Calculations on nonpolar orthorhombic Pbcn HfO$_2$ co-doped with 3.12 cat.% Al and 3.12 cat.% Gd and charge-compensated by vacancies on 1.56% of the oxygen sites (cell and ions relaxed to zero stress, single Hf$_{30}$AlGdO$_{63}$ SQS cell) with DFT (PBEsol) (remark: not checked against measurements) yield an energy referenced to the polar Pca21 structure of 58.2 meV per formula unit.
With HSE06 on r2SCAN+rVV10 geometries, we obtain for antipolar orthorhombic (Pbca) ZrO2 with Al on 6.25% of the cation sites, compensating vacancies on 1.56% of the O sites and uncompensated vacancies on 1.56% of the O sites (stress-free, one quasi-random Zr30Al2O62 cell) (remark: not checked against measurements) an energy referenced to the polar Pca21 structure of 23.2 meV per formula unit.
With DFT-LDA, we obtain for monoclinic (P21/c) HfO2 with La on 6.25% of the cation sites and W on 3.12% of the cation sites (stress-free, one quasi-random Hf29La2WO64 cell) (remark: not checked against measurements) an energy referenced to the polar Pca21 structure of -26.7 meV per formula unit.
Calculations on orthorhombic antipolar Hf$_{0.5}$Zr$_{0.5}$O$_2$ (space group No. 61, Pbca) containing tin on 12.5% of its cation sites (cell and ions relaxed to zero stress, single Hf$_{14}$Zr$_{14}$Sn$_4$O$_{64}$ SQS cell) with r2SCAN meta-GGA (remark: not checked against measurements) yield an energy referenced to the polar Pca21 structure of -6.9 meV per formula unit.
With DFT-LDA, we obtain for Bi-substituted m-phase Hf$_{0.5}$Zr$_{0.5}$O$_2$ (P21/c) with a Bi cation fraction of 12.5% and a compensating O-vacancy fraction of 3.12% (cell and ions relaxed to zero stress, single Hf$_{14}$Zr$_{14}$Bi$_4$O$_{62}$ SQS cell) (remark: not checked against measurements) an energy referenced to the polar Pca21 structure of -8.8 meV per formula unit.
With DFT (PBEsol), we obtain for antipolar orthorhombic (Pbca) Hf$_{0.5}$Zr$_{0.5}$O$_2$ doped with 9.38 cat.% Ni, charge-compensated by oxygen vacancies on 4.69% of the O sites (cell and ions relaxed to zero stress, single Zr$_{15}$Hf$_{14}$Ni$_3$O$_{61}$ SQS cell) (remark: not checked against measurements; a structure wasn't relaxed in its final electronic state; an electronic state is unsure) an energy referenced to the polar Pca21 structure of -21.2 meV per formula unit.
With r2SCAN+rVV10, we obtain for Sm-substituted m-phase Hf$_{0.5}$Zr$_{0.5}$O$_2$ (P21/c) with a Sm cation fraction of 12.5% and a compensating O-vacancy fraction of 3.12% (cell and ions relaxed to zero stress, single Hf$_{14}$Zr$_{14}$Sm$_4$O$_{62}$ SQS cell) (remark: not checked against measurements; the polar phase is strongly distorted) an energy referenced to the polar Pca21 structure of -9.2 meV per formula unit.
With DFT (PBEsol), we obtain for antipolar orthorhombic (Pbca) HfO2 with uncompensated vacancies on 4.69% of the O sites (stress-free, Hf32O61 cell) (remark: not checked against measurements) an energy referenced to the polar Pca21 structure of -17.7 meV per formula unit.
With DFT (PBEsol), we obtain for orthorhombic Pbca (antipolar) HfO$_2$ doped with Y at a 6.25% cation-site fraction and O-deficient through 1.56% compensating and 3.12% uncompensated O-site vacancies (cell and ions relaxed to zero stress, single Hf$_{30}$Y$_2$O$_{61}$ SQS cell) (remark: not checked against measurements; an electronic state is unsure) an energy referenced to the polar Pca21 structure of -3.8 meV per formula unit.
With DFT (PBEsol), we obtain for orthorhombic Pbca (antipolar) ZrO$_2$ doped with Y at a 6.25% cation-site fraction and O-deficient through 1.56% compensating and 1.56% uncompensated O-site vacancies (cell and ions relaxed to zero stress, single Zr$_{30}$Y$_2$O$_{62}$ SQS cell) (remark: not checked against measurements) an energy referenced to the polar Pca21 structure of -6.6 meV per formula unit.
With r2SCAN+rVV10, we obtain for monoclinic (P21/c) HfO2 with Se on 6.25% of the anion sites (stress-free, Hf32O60Se4 cell) (remark: not checked against measurements) an energy referenced to the polar Pca21 structure of -50.8 meV per formula unit.
With DFT-LDA, we obtain for Hf$_{0.5}$Zr$_{0.5}$O$_2$:Ta,N (antipolar Pbca, Ta = 6.25% of cations, N = 3.12% of anions) (cell and ions relaxed to zero stress, single Hf$_{15}$Zr$_{15}$Ta$_2$O$_{62}$N$_2$ SQS cell) (remark: not checked against measurements) an energy referenced to the polar Pca21 structure of -14.3 meV per formula unit.
With r2SCAN meta-GGA, we obtain for antipolar orthorhombic (Pbca) ZrO2 with Ce on 9.38% of the cation sites (stress-free, one quasi-random Zr29Ce3O64 cell) (remark: not checked against measurements) an energy referenced to the polar Pca21 structure of -4.1 meV per formula unit.
Calculations on Pbca Hf$_{0.5}$Zr$_{0.5}$O$_2$ doped with 6.25% Sn on the cation sublattice plus 1.56% uncompensated vacancies on the O sublattice (cell and ions relaxed to zero stress, single Hf$_{15}$Zr$_{15}$Sn$_2$O$_{63}$ SQS cell) with r2SCAN meta-GGA (remark: not checked against measurements) yield an energy referenced to the polar Pca21 structure of -5.8 meV per formula unit.
Calculations on Sm-substituted m-phase HfO$_2$ (P21/c) with a Sm cation fraction of 18.8% and a compensating O-vacancy fraction of 4.69% (cell and ions relaxed to zero stress, single Hf$_{26}$Sm$_6$O$_{61}$ SQS cell) with DFT (PBEsol) (remark: not checked against measurements; the polar phase is strongly distorted) yield an energy referenced to the polar Pca21 structure of -7.7 meV per formula unit.
Calculations on orthorhombic antipolar HfO$_2$ (space group No. 61, Pbca) containing carbon on 6.25% of its cation sites (cell and ions relaxed to zero stress, single Hf$_{30}$C$_2$O$_{64}$ SQS cell) with r2SCAN+rVV10 (remark: not checked against measurements) yield an energy referenced to the polar Pca21 structure of -9.4 meV per formula unit.
With HSE06 on r2SCAN+rVV10 geometries, we obtain for antipolar orthorhombic (Pbca) ZrO2 with In on 12.5% of the cation sites and compensating vacancies on 3.12% of the O sites (stress-free, one quasi-random Zr28In4O62 cell) (remark: not checked against measurements) an energy referenced to the polar Pca21 structure of -2.3 meV per formula unit.
Calculations on tetragonal (P42/nmc) ZrO2 with Ni on 9.38% of the cation sites and compensating vacancies on 4.69% of the O sites (stress-free, one quasi-random Zr29Ni3O61 cell) with DFT (PBEsol) (remark: the same calculation in r2SCAN+rVV10 missed its lab check) yield an energy referenced to the polar Pca21 structure of -35.8 meV per formula unit.
With r2SCAN+rVV10, we obtain for non-polar orthorhombic (Pbcn) Hf0.25Zr0.75O2 with Ce on 3.12% of the cation sites (stress-free, one quasi-random Zr24Hf7CeO64 cell) (remark: not checked against measurements) an energy referenced to the polar Pca21 structure of 97.8 meV per formula unit.
With HSE06 on r2SCAN+rVV10 geometries, we obtain for ZrO$_2$:La,F (antipolar Pbca, La = 3.12% of cations, F = 1.56% of anions) (cell and ions relaxed to zero stress, single Zr$_{31}$LaO$_{63}$F SQS cell) (remark: not checked against measurements) an energy referenced to the polar Pca21 structure of -7.0 meV per formula unit.
With HSE06 on r2SCAN+rVV10 geometries, we obtain for vacancy-compensated antipolar Pbca-Hf$_{0.5}$Zr$_{0.5}$O$_2$ (6.25 cation% Gd, 3.12 cation% Ce, 1.56% of O sites vacant) (cell and ions relaxed to zero stress, single Zr$_{15}$Hf$_{14}$Gd$_2$CeO$_{63}$ SQS cell) (remark: not checked against measurements) an energy referenced to the polar Pca21 structure of -1.7 meV per formula unit.
With HSE06 on r2SCAN+rVV10 geometries, we obtain for Mn-doped tetragonal (P42/nmc) Hf$_{0.5}$Zr$_{0.5}$O$_2$ with Mn on 3.12% of cation sites and compensating vacancies on 1.56% of O sites (cell and ions relaxed to zero stress, single Zr$_{16}$Hf$_{15}$MnO$_{63}$ SQS cell) (remark: the same calculation in r2SCAN+rVV10 missed its lab check) an energy referenced to the polar Pca21 structure of 40.1 meV per formula unit.
With DFT (PBEsol), we obtain for tetragonal (P42/nmc) HfO2 with La on 6.25% of the cation sites and Nb on 6.25% of the cation sites (stress-free, one quasi-random Hf28La2Nb2O64 cell) (remark: the same calculation in r2SCAN+rVV10 missed its lab check; the tetragonal cell is distorted, and is tetragonal only on average) an energy referenced to the polar Pca21 structure of 34.8 meV per formula unit.
With r2SCAN meta-GGA, we obtain for antipolar orthorhombic (Pbca) ZrO2 with Y on 6.25% of the cation sites, Ti on 3.12% of the cation sites and compensating vacancies on 1.56% of the O sites (stress-free, one quasi-random Zr29Y2TiO63 cell) (remark: not checked against measurements) an energy referenced to the polar Pca21 structure of -9.1 meV per formula unit.